Simulation summary

Q: What does rev-vdW-DF2 give for an ordered monolayer of the carboxylic acid C7HF5O2 (R-COOH → RCOO* + ½ H2, R = pentafluorophenyl) on bare Ta(110) substrate (coverage 3.72 molecules nm⁻², 2 per surface cell) (remark: a carboxylate has bent over, and binds through its carbon too)?
A: The average number of molecule–surface bonds is 7.5 per molecule, the mean bonding distance between oxygen in the molecule and tantalum in the surface is 2.17 Å and the mean bonding distance between carbon in the molecule and tantalum in the surface is 2.57 Å.

Q: What does rev-vdW-DF2 give for an ordered monolayer of the phosphonic acid C2H7O3P (R-PO(OH)2 → RPO3H* + ½ H2, R = ethyl) on bare Ni(111) (4.81 molecules per nm², 1 per cell)?
A: The average number of molecule–surface bonds is 2 per molecule and the mean bonding distance between oxygen in the molecule and nickel in the surface is 1.97 Å.

Task: estimate the rev-vdW-DF2 result for an ordered monolayer of C6H6O (R-OH → RO* + ½ H2, R = phenyl) on bare Rh(111) substrate (coverage 4.6 molecules nm⁻², 2 per surface cell).
Answer: average number of molecule–surface bonds 2.5 per molecule, mean bonding distance between oxygen in the molecule and rhodium in the surface 2.16 Å and C–Rh adsorption bond length (C of the molecule, Rh of the surface) 2.20 Å

Task: estimate the rev-vdW-DF2 result for an ordered monolayer of the carboxylic acid C7HF5O2 (R-COOH → RCOO* + ½ H2, R = pentafluorophenyl) on bare Ag(111) substrate (coverage 3.97 molecules nm⁻², 2 per surface cell).
Answer: average number of molecule–surface bonds 3 per molecule and mean bonding distance between oxygen in the molecule and silver in the surface 2.36 Å